DFT results

Task: estimate the rev-vdW-DF2 result for AlH₃Cl(ads) → AlH₂Cl(ads) + H(ads) on Al-terminated D023-ZrAl₃(110).
Answer: dTS(Al-H), breaking bond 3.30 Å, magnitude of the imaginary vibrational wavenumber at the saddle point, slab kept rigid 204 cm-1, total net Bader charge of the adsorbed species in the TS geometry -1.89 e and zero-point energy correction to the forward activation energy -0.05 eV

Q: What does rev-vdW-DF2 give for Al–H bond cleavage in adsorbed AlH on Ni(111), leaving Al* and H* (remark: the saddle is mainly another motion than the bond's breaking)?
A: The dTS(Al-H), breaking bond is 1.64 Å, the magnitude of the imaginary vibrational wavenumber at the saddle point, slab kept rigid is 668 cm-1, the total net Bader charge of the adsorbed species in the TS geometry is 0.92 e and the zero-point energy correction to the forward activation energy is -0.04 eV.

Q: What does rev-vdW-DF2 give for the cleavage of AlH(CH₃)₂* into Al(CH₃)₂* and H* on the (111) face of Al/Sc-terminated Al₃Sc predosed with 2.5 Me-amd per square nanometre (2.03 nm² cell, Me-amd: N,N'-dimethylacetamidinate)?
A: The dTS(Al-H), breaking bond is 2.11 Å, the magnitude of the imaginary vibrational wavenumber at the saddle point, slab kept rigid is 398 cm-1, the total net Bader charge of the adsorbed species in the TS geometry is -0.89 e and the zero-point energy correction to the forward activation energy is -0.05 eV.

Q: What does rev-vdW-DF2 give for AlH₂* → AlH* + H* on Al/Cu-terminated θ-CuAl₂(101)?
A: The dTS(Al-H), breaking bond is 2.24 Å, the magnitude of the imaginary vibrational wavenumber at the saddle point, slab kept rigid is 605 cm-1, the total net Bader charge of the adsorbed species in the TS geometry is -0.22 e and the zero-point energy correction to the forward activation energy is -0.06 eV.